{"compound": "N2H6B2F8", "space_group": "P-1", "method": "hybrid DFT (HSE06)", "calculated smallest valence-to-conduction band separation at the same k-point [eV]": 10.46, "calculated Eg^SOC [eV]": 10.43}
{"compound": "MnGeN2", "space_group": "Pna21", "method": "hybrid DFT (HSE06)", "calculated smallest valence-to-conduction band separation at the same k-point [eV]": 3.18}
{"compound": "Sc2Co2O7", "space_group": "I4_1/a", "method": "hybrid DFT (HSE06)", "calculated smallest valence-to-conduction band separation at the same k-point [eV]": 2.32}
{"compound": "potassium octahydrotriborate (KB3H8)", "space_group": "P2_1/m", "method": "hybrid DFT (HSE06)", "calculated smallest valence-to-conduction band separation at the same k-point [eV]": 7.49, "calculated Eg^SOC [eV]": 7.36}
{"compound": "GaAgTeS", "space_group": "I2_12_12_1", "method": "GW (G0W0 from r2SCAN)", "calculated smallest valence-to-conduction band separation at the same k-point [eV]": 1.76, "quasiparticle renormalization factor Z at the VBM": 0.77, "Z(CBM)": 0.79, "calculated Eg^SOC [eV]": 1.66, "calculated Eg^dir (with SOC) [eV]": 1.66}
{"compound": "Cs4HSeBr", "space_group": "I4mm", "method": "hybrid DFT (HSE06)", "calculated smallest valence-to-conduction band separation at the same k-point [eV]": 2.99, "calculated Eg^SOC [eV]": 2.90}
{"compound": "CaAcPS", "space_group": "R3m", "method": "hybrid DFT (HSE06)", "calculated smallest valence-to-conduction band separation at the same k-point [eV]": 1.88, "calculated Eg^SOC [eV]": 1.54, "calculated Eg^dir (with SOC) [eV]": 1.85}
{"compound": "TmCaCsBr6", "space_group": "P312", "method": "hybrid DFT (HSE06)", "remark": "4f levels left out", "calculated smallest valence-to-conduction band separation at the same k-point [eV]": 6.10}
{"compound": "C10H11F3O2S", "space_group": "P2_1", "method": "r2SCAN+rVV10", "calculated smallest valence-to-conduction band separation at the same k-point [eV]": 3.77}
{"compound": "AlScBi2O6", "space_group": "P2_1/c", "method": "hybrid DFT (HSE06)", "calculated smallest valence-to-conduction band separation at the same k-point [eV]": 3.84, "calculated Eg^SOC [eV]": 3.14, "calculated Eg^dir (with SOC) [eV]": 3.24}
{"compound": "AcMg2NbN4", "space_group": "Pmn21", "method": "DFT (r2SCAN)", "calculated smallest valence-to-conduction band separation at the same k-point [eV]": 2.69, "calculated Eg^SOC [eV]": 2.43}
{"compound": "FeCuTlF6", "space_group": "C2", "method": "hybrid DFT (HSE06)", "calculated smallest valence-to-conduction band separation at the same k-point [eV]": 3.93, "calculated Eg^SOC [eV]": 3.81}